SiCl$_3$F(ads) → SiCl$_3$(ads) + F(ads) on CoSi$_2$(110) with mixed Co/Si termination was studied in harmonic transition-state theory on rev-vdW-DF2 (remark: this method missed its lab check on barriers; the path may rise further; only an estimate, as no saddle converged), where its 200 °C forward rate constant, log10(k/s⁻¹) equals 4.7, its 300 °C forward rate constant, log10(k/s⁻¹) equals 6.0, its 400 °C forward rate constant, log10(k/s⁻¹) equals 6.9, its log10 of the site-normalized backward rate constant in s⁻¹ at unit coverages, 300 °C equals 0.6 and its log10 of the reaction probability per gas-surface collision at 300 °C equals -6.9. the surface reaction Si$_3$H$_8$(ad) → SiH$_3$SiH$_2$SiH$_2$(ad) + H(ad) on the Si termination of tetragonal WSi$_2$(112) in the presence of preadsorbed Si (14.5 atoms per nm²) (1.24 nm² of surface per periodic cell) was studied in harmonic transition-state theory on RPBE//rev-vdW-DF2 (remark: the surface itself rearranges; the layer rearranges into a lower form than its reference; an adsorbed state may be short-lived; the barrier may be far too high, as the path may not begin at the reactant's lowest pose; the search may have missed a lower arrangement of the layer; the reactant is unbound in this method, so this means little), where its 200 °C forward rate constant, log10(k/s⁻¹) equals 5.6, its 300 °C forward rate constant, log10(k/s⁻¹) equals 6.6 and its 400 °C forward rate constant, log10(k/s⁻¹) equals 7.4. cleavage of Al(C$_2$H$_5$)$_3$F* into Al(C$_2$H$_5$)$_3$* + F* on a D0₂₃ ZrAl$_3$(110) slab terminated by Al was studied in harmonic transition-state theory on RPBE//rev-vdW-DF2 (remark: further bonds break past the saddle), where its 200 °C forward rate constant, log10(k/s⁻¹) equals 4.1, its 300 °C forward rate constant, log10(k/s⁻¹) equals 5.7, its 400 °C forward rate constant, log10(k/s⁻¹) equals 6.9 and its log10 of the site-normalized backward rate constant in s⁻¹ at unit coverages, 300 °C equals 9.7. Within harmonic transition-state theory on rev-vdW-DF2, the elementary step SiH$_4$* → SiH$_3$* + H* on F-covered Ir(211) with 14.6 preadsorbed F atoms per nm² (1.09 nm² of surface per periodic cell) (remark: this method missed its lab check on clean surfaces' barriers; the layer rearranges into a lower form than its reference; it may split as it lands; the layer has a lower arrangement that the search missed; counts from the reactant's rearranged layer; the top may be too high, as its layer is in a higher form than the reactant's; the barrier may be too low, as DFT didn't follow the whole path) is found to have a 200 °C forward rate constant, log10(k/s⁻¹) of 2.8, a 300 °C forward rate constant, log10(k/s⁻¹) of 4.5 and a 400 °C forward rate constant, log10(k/s⁻¹) of 5.7. Within harmonic transition-state theory on optB88-vdW//rev-vdW-DF2, SiHCl$_2$(ads) → SiHCl(ads) + Cl(ads) on the Rh(100) surface (remark: the same calculation in rev-vdW-DF2 missed its lab check on barriers; further bonds break past the saddle) is found to have a 200 °C forward rate constant, log10(k/s⁻¹) of 12.2, a 300 °C forward rate constant, log10(k/s⁻¹) of 12.2, a 400 °C forward rate constant, log10(k/s⁻¹) of 12.2 and a log10 of the site-normalized backward rate constant in s⁻¹ at unit coverages, 300 °C of 5.3. Within harmonic transition-state theory on optB88-vdW//rev-vdW-DF2, SiHI$_2$(ads) → SiHI(ads) + I(ads) on Ti$_5$Si$_3$(0001) with mixed Si/Ti termination (remark: the same calculation in rev-vdW-DF2 missed its lab check on barriers; the program warned about an electronic state; further bonds break past the saddle) is found to have a 200 °C forward rate constant, log10(k/s⁻¹) of 4.0, a 300 °C forward rate constant, log10(k/s⁻¹) of 5.5, a 400 °C forward rate constant, log10(k/s⁻¹) of 6.6 and a log10 of the site-normalized backward rate constant in s⁻¹ at unit coverages, 300 °C of -5.8. Within harmonic transition-state theory on rev-vdW-DF2, the cleavage of CH$_2$CCHCCH* into CH$_2$CCHCC* and H* on Al/Cu-terminated η2-CuAl(001) (setting with b shortest and a longest) (remark: this method missed its lab check on barriers) is found to have a 200 °C forward rate constant, log10(k/s⁻¹) of 4.1, a 300 °C forward rate constant, log10(k/s⁻¹) of 5.7, a 400 °C forward rate constant, log10(k/s⁻¹) of 6.9, a log10 of the site-normalized backward rate constant in s⁻¹ at unit coverages, 300 °C of 6.1 and a log10 of the reaction probability per gas-surface collision at 300 °C of 0.0. Within harmonic transition-state theory on RPBE//rev-vdW-DF2, the reaction Al(N(CH3)2)F* → AlF* + N(CH3)2* on Al/Ru-terminated RuAl(110) is found to have a 200 °C forward rate constant, log10(k/s⁻¹) of 5.8, a 300 °C forward rate constant, log10(k/s⁻¹) of 6.9, a 400 °C forward rate constant, log10(k/s⁻¹) of 7.7 and a log10 of the site-normalized backward rate constant in s⁻¹ at unit coverages, 300 °C of 10.2. Within harmonic transition-state theory on RPBE//rev-vdW-DF2, the reaction Ni(CH$_2$CHCH$_2$)$_2$* + H* → Ni(CH$_2$CHCH$_2$)* + CH$_3$CHCH$_2$* on Ni-terminated δ-Ni$_2$Si(100) (axes b < a < c) (remark: the barrier may be far too high, as the path may not begin at the reactant's lowest pose) is found to have a 200 °C forward rate constant per site at unit coverages, log10(k/s⁻¹) of 3.8, a 300 °C forward rate constant per site at unit coverages, log10(k/s⁻¹) of 5.4 and a 400 °C forward rate constant per site at unit coverages, log10(k/s⁻¹) of 6.5. Within harmonic transition-state theory on RPBE//rev-vdW-DF2, the reaction Al(CH3)3* → Al(CH3)2* + CH3* on Al-terminated Al3Ta(110) precovered with 8.6 CH3O per nm² (1.4 nm² cell) (remark: an adsorbed state may be short-lived; the layer has a lower arrangement that the search missed; the saddle has no imaginary mode on a rigid slab; the surface itself rearranges; the layer rearranges into a higher form than its reference, and a lower one may exist; getting through the layer probably has a higher barrier; the reactant is unbound in this method, so this means little) is found to have a 200 °C forward rate constant, log10(k/s⁻¹) of -31.7, a 300 °C forward rate constant, log10(k/s⁻¹) of -24.7 and a 400 °C forward rate constant, log10(k/s⁻¹) of -19.9. the reaction Ni(CH2CHCH2)2* → Ni(CH2CHCH2)* + CH2CHCH2* on Al/Ni-terminated NiAl(110) precovered with 2.1 CH3CH(CH2)CH3 per nm² (0.94 nm² cell) was studied in harmonic transition-state theory on rev-vdW-DF2 (remark: this method missed its lab check on clean surfaces' barriers; may be too fast, as any rise to the separated fragments isn't counted), where its 200 °C forward rate constant, log10(k/s⁻¹) equals 10.8, its 300 °C forward rate constant, log10(k/s⁻¹) equals 11.4, its 400 °C forward rate constant, log10(k/s⁻¹) equals 11.8 and its log10 γ (reaction probability per gas-phase collision with the surface, no blocking by the layer, 300 °C) equals -0.1. the reaction cyclo[CH(SiI$_2$)CHCHCHCH]* → cyclo[CH(SiI)CHCHCHCH]* + I* on Si-terminated Mo$_5$Si$_3$(110) was studied in harmonic transition-state theory on rev-vdW-DF2 (remark: this method missed its lab check on barriers; only an estimate, as no saddle converged), where its 200 °C forward rate constant, log10(k/s⁻¹) equals 10.1, its 300 °C forward rate constant, log10(k/s⁻¹) equals 10.5 and its 400 °C forward rate constant, log10(k/s⁻¹) equals 10.8. Within harmonic transition-state theory on rev-vdW-DF2, the elementary step CH$_3$CH$_2$I* → CH$_2$CH$_2$I* + H* on PF$_3$-covered Mo(110) with 3.6 preadsorbed PF$_3$ per nm² (1.12 nm² of surface per periodic cell) (remark: this method missed its lab check on clean surfaces' barriers; the saddle is mainly another motion than the bond's breaking; further bonds break past the saddle) is found to have a 200 °C forward rate constant, log10(k/s⁻¹) of 10.5, a 300 °C forward rate constant, log10(k/s⁻¹) of 10.8, a 400 °C forward rate constant, log10(k/s⁻¹) of 11.0 and a log10 of the site-normalized backward rate constant in s⁻¹ at unit coverages, 300 °C of 6.7. splitting of CHCCHCHCO* into co-products CHCHCCH* and CO* on the (111) face of platinum was studied in harmonic transition-state theory on RPBE//rev-vdW-DF2, where its 200 °C forward rate constant, log10(k/s⁻¹) equals 7.4, its 300 °C forward rate constant, log10(k/s⁻¹) equals 8.5, its 400 °C forward rate constant, log10(k/s⁻¹) equals 9.3 and its log10 of the site-normalized backward rate constant in s⁻¹ at unit coverages, 300 °C equals 4.0. the reaction Ni(iPr-dad)2* → Ni(iPr-dad)* + iPr-dad* on Ni/Si-terminated NiSi(111) precovered with 0.6 iPr-dad per nm² (1.54 nm² cell, iPr-dad: 1,4-diisopropyl-1,4-diazabutadiene) was studied in harmonic transition-state theory on RPBE//rev-vdW-DF2 (remark: the layer rearranges into a higher form than its reference, and a lower one may exist; DFT didn't follow the whole path; may be too fast, as any rise to the separated fragments isn't counted; the reactant is unbound in this method, so this means little), where its 200 °C forward rate constant, log10(k/s⁻¹) equals 6.2, its 300 °C forward rate constant, log10(k/s⁻¹) equals 7.4 and its 400 °C forward rate constant, log10(k/s⁻¹) equals 8.3. Within harmonic transition-state theory on rev-vdW-DF2, the reaction RuO(PhEt)* → Ru(PhEt)* + O* on Ru(10-11) (PhEt: ethylbenzene) (remark: this method missed its lab check on barriers; an adsorbate's ring lies on the surface, and has nearly left its metal) is found to have a 200 °C forward rate constant, log10(k/s⁻¹) of 8.8, a 300 °C forward rate constant, log10(k/s⁻¹) of 9.7 and a 400 °C forward rate constant, log10(k/s⁻¹) of 10.3. Within harmonic transition-state theory on r2SCAN+rVV10//rev-vdW-DF2, adsorbed P(CH$_3$)$_2$ splitting into adsorbed PCH$_3$ and CH$_3$ on θ-CuAl$_2$(101) (Al/Cu-terminated) (remark: the same calculation in rev-vdW-DF2 missed its lab check on barriers; the surface itself rearranges) is found to have a 200 °C forward rate constant, log10(k/s⁻¹) of -4.7, a 300 °C forward rate constant, log10(k/s⁻¹) of -1.7, a 400 °C forward rate constant, log10(k/s⁻¹) of 0.4 and a log10 of the site-normalized backward rate constant in s⁻¹ at unit coverages, 300 °C of -2.8. Within harmonic transition-state theory on RPBE//rev-vdW-DF2, the reaction Hf(NH2)Cp2Cl* → HfCp2(NH)Cl* + H* on Hf/N-terminated HfN(100) is found to have a 200 °C forward rate constant, log10(k/s⁻¹) of 0.1, a 300 °C forward rate constant, log10(k/s⁻¹) of 2.3, a 400 °C forward rate constant, log10(k/s⁻¹) of 3.9 and a log10 of the site-normalized backward rate constant in s⁻¹ at unit coverages, 300 °C of -2.3. Within harmonic transition-state theory on optB88-vdW//rev-vdW-DF2, the reaction RuCl4* → RuCl3* + Cl* on Ru/Si-terminated CsCl-type RuSi(110) precovered with 12.3 H per nm² (simulation cell of 0.97 nm² in the surface plane) (remark: the same calculation in rev-vdW-DF2 missed its lab check on clean surfaces' barriers; the surface itself rearranges; the layer rearranges into a higher form than its reference, and a lower one may exist; the saddle has no imaginary mode on a rigid slab; may be too fast, as any rise to the separated fragments isn't counted) is found to have a 200 °C forward rate constant, log10(k/s⁻¹) of 7.4, a 300 °C forward rate constant, log10(k/s⁻¹) of 8.3 and a 400 °C forward rate constant, log10(k/s⁻¹) of 9.0. Within harmonic transition-state theory on r2SCAN+rVV10//rev-vdW-DF2, SiBr$_2$CH$_3$(ads) → CH$_3$(ads) + SiBr$_2$(ads) on hexagonal MoSi$_2$(10$\bar{1}$1) (Si termination) (remark: the same calculation in rev-vdW-DF2 missed its lab check on barriers; only an estimate, as no saddle converged) is found to have a 200 °C forward rate constant, log10(k/s⁻¹) of 5.8, a 300 °C forward rate constant, log10(k/s⁻¹) of 6.9, a 400 °C forward rate constant, log10(k/s⁻¹) of 7.7 and a log10 of the site-normalized backward rate constant in s⁻¹ at unit coverages, 300 °C of 2.4. the reaction Ni(CH2CHCH2)(Cp)* + H* → Ni(CH2CHCH2)* + CpH* on Al-terminated Ni2Al3(10-11) was studied in harmonic transition-state theory on r2SCAN+rVV10//rev-vdW-DF2 (remark: the same calculation in rev-vdW-DF2 missed its lab check on barriers; the path may rise further; only an estimate, as no saddle converged), where its 200 °C forward rate constant per site at unit coverages, log10(k/s⁻¹) equals 6.6, its 300 °C forward rate constant per site at unit coverages, log10(k/s⁻¹) equals 7.5, its 400 °C forward rate constant per site at unit coverages, log10(k/s⁻¹) equals 8.1 and its log10 of the site-normalized backward rate constant in s⁻¹ at unit coverages, 300 °C equals -14.7. Ti(C$_6$H$_6$)(a) → Ti(a) + C$_6$H$_6$(a) on the TiN(100) surface terminated by both N and Ti was studied in harmonic transition-state theory on RPBE//rev-vdW-DF2, where its 200 °C forward rate constant, log10(k/s⁻¹) equals -8.4, its 300 °C forward rate constant, log10(k/s⁻¹) equals -4.6, its 400 °C forward rate constant, log10(k/s⁻¹) equals -1.9 and its log10 of the site-normalized backward rate constant in s⁻¹ at unit coverages, 300 °C equals 11.9. the reaction Ti(CH$_3$)Cl$_3$* + H* → Ti(CH$_3$)Cl$_2$* + HCl* on Al-terminated Al$_3$Ti(110) precovered with 17.1 H per nm² (1.4 nm² of surface per periodic cell) was studied in harmonic transition-state theory on RPBE//rev-vdW-DF2 (remark: the barrier may be too high, as the path starts above the reactants' lowest state; the surface itself rearranges; the layer rearranges into a higher form than its reference, and a lower one may exist; the search may have missed a lower arrangement of the layer; a lower path, on which other bonds change too, may exist; may be too fast, as any rise to the separated fragments isn't counted), where its 200 °C forward rate constant per site at unit coverages, log10(k/s⁻¹) equals -18.7, its 300 °C forward rate constant per site at unit coverages, log10(k/s⁻¹) equals -13.3 and its 400 °C forward rate constant per site at unit coverages, log10(k/s⁻¹) equals -9.5. Within harmonic transition-state theory on RPBE//rev-vdW-DF2, the reaction SiH2Br2* → SiHBr2* + H* on Si-terminated HfSi(210) (axes b < c < a) (remark: it probably has a faster way to split) is found to have a 200 °C forward rate constant, log10(k/s⁻¹) of 10.2, a 300 °C forward rate constant, log10(k/s⁻¹) of 10.7, a 400 °C forward rate constant, log10(k/s⁻¹) of 11.0, a log10 of the site-normalized backward rate constant in s⁻¹ at unit coverages, 300 °C of 9.1 and a log10 of the reaction probability per gas-surface collision at 300 °C of 0.0. bond scission in SiCl$_4$* yielding SiCl$_3$* + Cl* on Si-terminated Mo$_3$Si(110) after adsorption of an additional 8.9 Si atoms nm⁻² (1.35 nm² of surface per periodic cell) was studied in harmonic transition-state theory on rev-vdW-DF2 (remark: this method missed its lab check on clean surfaces' barriers; may be too fast, as any rise to the separated fragments isn't counted), where its 200 °C forward rate constant, log10(k/s⁻¹) equals 0.7, its 300 °C forward rate constant, log10(k/s⁻¹) equals 2.7, its 400 °C forward rate constant, log10(k/s⁻¹) equals 4.2 and its log10 of the reaction probability per gas-surface collision at 300 °C equals -9.1.